Within PBEsol (partly with r²SCAN force constants) + T-matrix and Boltzmann transport, a bismuth substitutional on gallium in gallium nitride (neutral defect, directionally averaged) (remark: the same calculation in r2SCAN missed its lab check) is found to have a κL at 300 K with 1 × 10¹⁷ defects/cm³ of 222 W/(m K), a 300 K lattice thermal conductivity at a defect density of 1E18 cm-3 of 208 W/(m K), a lattice thermal conductivity κl (300 K, 1e19 defects/cm³) of 162 W/(m K) and a lattice thermal conductivity (LTC) with 1 × 10^20 defects/cm^3 at T = 300 K of 77.2 W/(m K). Within PBEsol (partly with r²SCAN force constants) + T-matrix and Boltzmann transport, a chlorine substitutional on arsenic in gallium arsenide (q = +2, defect density 1×10²⁰ cm⁻³, without phonon-carrier scattering) (remark: the same calculation in r2SCAN missed its lab check on dopants that give free carriers) is found to have a κL (300 K, defect mass perturbation only) of 33.5 W/(m K). An yttrium substitutional on carbon in 4H-silicon carbide (4H polytype, C k site, charge state +2, 1 unpaired electron, Y relaxed off-site, free-carrier scattering neglected, defect concentration 1×10²⁰ cm⁻³) was studied in PBEsol (partly with r²SCAN force constants) + T-matrix and Boltzmann transport (remark: the same calculation in r2SCAN missed its lab check on dopants that give free carriers; the defect's scattering is probably a little low; leaves out scattering by the defect's spin or reorientation; from a small supercell, whose images affect the defect strongly), where its κ_lat perpendicular to c at 300 K equals 100 W/(m K) and its κL ∥ c at 300 K equals 102 W/(m K). An iron substitutional on zinc in zinc oxide (charge state +1, 5 unpaired electrons, free-carrier scattering neglected, defect concentration 1 × 10²⁰ cm⁻³, directionally averaged) was studied in HSE06 (partly with r²SCAN force constants) + T-matrix and Boltzmann transport (remark: the same calculation in r2SCAN missed its lab check on dopants that give free carriers; leaves out scattering by the defect's spin or reorientation), where its κL (300 K, defect mass perturbation only) equals 53.8 W/(m K). Within PBEsol (partly with r²SCAN force constants) + T-matrix and Boltzmann transport, a lithium substitutional on aluminum in aluminum nitride (charge state -2, free-carrier scattering neglected, defect concentration 1 × 10²⁰ cm⁻³, directionally averaged) (remark: the same calculation in r2SCAN missed its lab check on dopants that give free carriers; the defect's scattering is probably a little low) is found to have a lattice thermal conductivity κL at 300 K for a boundary mean free path of 20 nm of 29.7 W/(m K), a lattice thermal conductivity κL at 300 K for a boundary mean free path of 100 nm of 68.1 W/(m K) and a lattice thermal conductivity κL at 300 K for a boundary mean free path of 1000 nm of 130 W/(m K). Within HSE06 (partly with r²SCAN force constants) + T-matrix and Boltzmann transport, a phosphorus substitutional on tin in cassiterite (tin dioxide) (charge state +1, free-carrier scattering neglected, defect concentration 1 × 10²⁰ cm⁻³, directionally averaged) (remark: the same calculation in r2SCAN missed its lab check on dopants that give free carriers; the defect's scattering is probably a little low) is found to have a lattice thermal conductivity κL at 300 K for a boundary mean free path of 20 nm of 10.1 W/(m K), a lattice thermal conductivity κL at 300 K for a boundary mean free path of 100 nm of 17.9 W/(m K) and a lattice thermal conductivity κL at 300 K for a boundary mean free path of 1000 nm of 28.1 W/(m K). Within PBEsol (partly with r²SCAN force constants) + T-matrix and Boltzmann transport, a carbon substitutional on gallium in gallium phosphide (q = +1, defect density 1×10²⁰ cm⁻³, without phonon-carrier scattering) (remark: the same calculation in r2SCAN missed its lab check on dopants that give free carriers; the defect's scattering is probably a little low) is found to have a lattice thermal conductivity at 300 K with defect scattering from force-constant changes only of 61.1 W/(m K). Within PBEsol (partly with r²SCAN force constants) + T-matrix and Boltzmann transport, a chlorine substitutional on arsenic in indium arsenide (q = +2, defect density 1×10²⁰ cm⁻³, without phonon-carrier scattering) (remark: the same calculation in r2SCAN missed its lab check on dopants that give free carriers; the defect's scattering is probably a little low; the host's gap nearly or wholly closes in this functional) is found to have a lattice thermal conductivity at 300 K with defect scattering from force-constant changes only of 10.2 W/(m K). S on Si's site in diamond cubic Si (space group Fd-3m) (charge +1, 1 unpaired electron, no free-carrier scattering, 1e20 defects/cm³) was studied in HSE06 (partly with r²SCAN force constants) + T-matrix and Boltzmann transport (remark: the same calculation in r2SCAN missed its lab check on dopants that give free carriers; leaves out scattering by the defect's spin or reorientation; from a small supercell, whose images affect the defect strongly), where its κL (300 K, defect mass perturbation only) equals 172 W/(m K) and its lattice thermal conductivity at 300 K with defect scattering from force-constant changes only equals 65.7 W/(m K). Within HSE06 (partly with r²SCAN force constants) + T-matrix and Boltzmann transport, a vanadium substitutional on gallium in indium gallium zinc oxide (space group R3m) (ordered cell, q = +2, no phonon-electron scattering, n_def = 1e20 cm⁻³, isotropic average) (remark: the same calculation in r2SCAN missed its lab check on dopants that give free carriers; the defect's scattering is probably a little low; the real, disordered material conducts heat much less well) is found to have a lattice thermal conductivity at 300 K with defect scattering from force-constant changes only of 22.6 W/(m K). A hafnium substitutional on indium in bixbyite indium oxide (In(C2) site, q = +1, without phonon-carrier scattering) was studied in PBEsol (partly with r²SCAN force constants) + T-matrix and Boltzmann transport (remark: the same calculation in r2SCAN missed its lab check on dopants that give free carriers; the defect's scattering is probably a little low), where its κL at 300 K with 1 × 10¹⁷ defects/cm³ equals 12.8 W/(m K), its 300 K lattice thermal conductivity at a defect density of 1E18 cm-3 equals 12.8 W/(m K), its lattice thermal conductivity κl (300 K, 1e19 defects/cm³) equals 12.7 W/(m K), its lattice thermal conductivity (LTC) with 1 × 10^20 defects/cm^3 at T = 300 K equals 12.2 W/(m K) and its κL at 300 K with 1 × 10²¹ defects/cm³ equals 9.62 W/(m K). A nickel substitutional on aluminum in sapphire (alumina) (charge state -1, 2 unpaired electrons, free-carrier scattering neglected, defect concentration 1 × 10²⁰ cm⁻³, directionally averaged) was studied in r²SCAN + T-matrix and Boltzmann transport (remark: this method missed its lab check on dopants that give free carriers; the defect's scattering is probably a little low; leaves out scattering by the defect's spin or reorientation), where its lattice thermal conductivity κL at 300 K for a boundary mean free path of 20 nm equals 11.8 W/(m K), its lattice thermal conductivity κL at 300 K for a boundary mean free path of 100 nm equals 19.1 W/(m K) and its lattice thermal conductivity κL at 300 K for a boundary mean free path of 1000 nm equals 28.2 W/(m K). Te on Sb's site in zinc-blende GaSb (space group F-43m) (charge +1, no free-carrier scattering) was studied in HSE06 (partly with r²SCAN force constants) + T-matrix and Boltzmann transport (remark: the same calculation in r2SCAN missed its lab check on dopants that give free carriers; the defect's scattering is probably a little low), where its κL at 300 K with 1 × 10¹⁷ defects/cm³ equals 40.8 W/(m K), its 300 K lattice thermal conductivity at a defect density of 1E18 cm-3 equals 40.7 W/(m K), its lattice thermal conductivity κl (300 K, 1e19 defects/cm³) equals 40.3 W/(m K), its lattice thermal conductivity (LTC) with 1 × 10^20 defects/cm^3 at T = 300 K equals 36.3 W/(m K) and its κL at 300 K with 1 × 10²¹ defects/cm³ equals 21.6 W/(m K). Within r²SCAN + T-matrix and Boltzmann transport, a vanadium substitutional on silicon in beta-silicon nitride (space group P63/m) (charge state -1, 2 unpaired electrons, free-carrier scattering neglected, defect concentration 1 × 10²⁰ cm⁻³, directionally averaged) (remark: this method missed its lab check on dopants that give free carriers; the defect's scattering is probably a little low; leaves out scattering by the defect's spin or reorientation; this method makes the pure crystal's conductivity far too high) is found to have a lattice thermal conductivity at 300 K with defect scattering from force-constant changes only of 99.4 W/(m K). Within PBEsol (partly with r²SCAN force constants) + T-matrix and Boltzmann transport, a hafnium substitutional on gallium in alpha-gallium oxide (space group R-3c) (charge state +1, free-carrier scattering neglected, defect concentration 1 × 10²⁰ cm⁻³, directionally averaged) (remark: the same calculation in r2SCAN missed its lab check on dopants that give free carriers; the defect's scattering is probably a little low) is found to have a lattice thermal conductivity κL at 300 K for a boundary mean free path of 20 nm of 5.18 W/(m K), a lattice thermal conductivity κL at 300 K for a boundary mean free path of 100 nm of 7.56 W/(m K) and a lattice thermal conductivity κL at 300 K for a boundary mean free path of 1000 nm of 10.8 W/(m K). Bi on In's site in zinc-blende InP (space group F-43m) (neutral) was studied in HSE06 (partly with r²SCAN force constants) + T-matrix and Boltzmann transport (remark: the same calculation in r2SCAN missed its lab check; from a small supercell, whose images affect the defect strongly), where its κL at 300 K with 1 × 10¹⁷ defects/cm³ equals 70.1 W/(m K), its 300 K lattice thermal conductivity at a defect density of 1E18 cm-3 equals 60.7 W/(m K), its lattice thermal conductivity κl (300 K, 1e19 defects/cm³) equals 40.6 W/(m K), its lattice thermal conductivity (LTC) with 1 × 10^20 defects/cm^3 at T = 300 K equals 21.5 W/(m K) and its κL at 300 K with 1 × 10²¹ defects/cm³ equals 7.80 W/(m K). Within PBEsol (partly with r²SCAN force constants) + T-matrix and Boltzmann transport, an oxygen substitutional in cubic diamond (carbon) (neutral defect with 2 unpaired electrons, concentration 1 × 10²⁰ cm⁻³) (remark: the same calculation in r2SCAN missed its lab check; leaves out scattering by the defect's spin or reorientation; from a small supercell, whose images affect the defect strongly) is found to have a lattice thermal conductivity κL at 300 K for a boundary mean free path of 20 nm of 64.6 W/(m K), a lattice thermal conductivity κL at 300 K for a boundary mean free path of 100 nm of 175 W/(m K) and a lattice thermal conductivity κL at 300 K for a boundary mean free path of 1000 nm of 378 W/(m K). Within r²SCAN + T-matrix and Boltzmann transport, a tin substitutional on zinc in zinc selenide (q = +2, defect density 1×10²⁰ cm⁻³, without phonon-carrier scattering) (remark: this method missed its lab check on dopants that give free carriers; the defect's scattering is probably a little low; the change in the bonds probably reaches beyond the atoms calculated) is found to have a lattice thermal conductivity at 300 K with defect scattering from force-constant changes only of 15.2 W/(m K). Within r²SCAN + T-matrix and Boltzmann transport, a hydrogen interstitial in monoclinic hafnium oxide (charge state -1, free-carrier scattering neglected, defect concentration 1 × 10²⁰ cm⁻³, directionally averaged) (remark: this method missed its lab check on dopants that give free carriers; the defect's scattering is probably a little low; the host's anharmonic force constants fit less well than usual) is found to have a lattice thermal conductivity κL at 300 K for a boundary mean free path of 20 nm of 4.92 W/(m K), a lattice thermal conductivity κL at 300 K for a boundary mean free path of 100 nm of 7.44 W/(m K) and a lattice thermal conductivity κL at 300 K for a boundary mean free path of 1000 nm of 10.2 W/(m K). A fluorine interstitial in zinc blende Ge0.5Si0.5 (space group F-43m) (ordered approximant, net defect charge -1 e, e-ph scattering omitted) was studied in r²SCAN + T-matrix and Boltzmann transport (remark: this method missed its lab check on dopants that give free carriers; the real, disordered material conducts heat much less well), where its κL at 300 K with 1 × 10¹⁷ defects/cm³ equals 128 W/(m K), its 300 K lattice thermal conductivity at a defect density of 1E18 cm-3 equals 127 W/(m K), its lattice thermal conductivity κl (300 K, 1e19 defects/cm³) equals 121 W/(m K), its lattice thermal conductivity (LTC) with 1 × 10^20 defects/cm^3 at T = 300 K equals 87.1 W/(m K) and its κL at 300 K with 1 × 10²¹ defects/cm³ equals 38.4 W/(m K). Interstitial H in cubic BAs (space group F-43m) (neutral, 1 unpaired electron, 1e20 defects/cm³) was studied in PBEsol (partly with r²SCAN force constants) + T-matrix and Boltzmann transport (remark: the same calculation in r2SCAN missed its lab check; leaves out scattering by the defect's spin or reorientation; from a small supercell, whose images affect the defect strongly; rough, as an atom is too loosely held to be harmonic), where its lattice thermal conductivity κL at 300 K with the defect modeled as a massless force-constant perturbation equals 197 W/(m K).